When a 2% biaxially compression-strained free-standing 2H-WSe<sub>2</sub> monolayer carrying a single F adatom is calculated with rev-vdW-DF2, the most stable charge with Fermi level in mid gap is -1 e.

When Ga on B's site beside an adatom of H in free-standing monolayer h-BN is calculated with r2SCAN+rVV10, the most stable charge with Fermi level in mid gap is -1 e.

When Si on Ge's site in free-standing monolayer GeS (puckered) is calculated with r2SCAN+rVV10, the most stable charge with Fermi level in mid gap is 0.00 e.

We ran rev-vdW-DF2 on Cs adsorbed on free-standing single-layer 2H-MoS<sub>2</sub> (remark: a further charge may be stable) and found that its most stable charge with Fermi level in mid gap is 1 e.

We ran HSE06 on Te on S's site in free-standing monolayer MoSSe (Janus 2H) and found that its most stable charge with Fermi level in mid gap is 0.00 e and its only stable charge is 0.00 e.

We ran HSE06 on a F dopant on an As site (FAs) in In<sub>3</sub>AlAs<sub>4</sub> (No. 215) (chemically ordered alloy, elemental reservoirs (Δμ<sub>i</sub> = 0 for all species)) (remark: not checked against measurements) and found that its most stable charge with Fermi level in mid gap is 0.00 e.

When interstitial Pt inside the layer in free-standing monolayer 2H-MoTe2 is calculated with dielectric-dependent range-separated hybrid r2SCAN, the most stable charge with Fermi level in mid gap is 0.00 e, the highest stable charge is 1 e and the lowest stable charge is -1 e.

When Te at the S site of a free-standing 2H-phase Janus WSSe monolayer is calculated with rev-vdW-DF2, the most stable charge with Fermi level in mid gap is 0.00 e.

We ran HSE06 on an adatom of F on free-standing puckered monolayer SnSe and found that its most stable charge with Fermi level in mid gap is -1 e, its highest stable charge is 1 e and its lowest stable charge is -1 e.

We ran rev-vdW-DF2 on an adatom of Ni on free-standing monolayer WS2 (2H) under 2% biaxial compression and found that its most stable charge with Fermi level in mid gap is 0.00 e.

When Sb substituting for S in free-standing monolayer GaS is calculated with dielectric-dependent range-separated hybrid r2SCAN, the most stable charge with Fermi level in mid gap is -1 e, the highest stable charge is 1 e and the lowest stable charge is -1 e.

When an adatom of Ag on free-standing monolayer 1T-HfS2 is calculated with r2SCAN+rVV10, the most stable charge with Fermi level in mid gap is 1 e.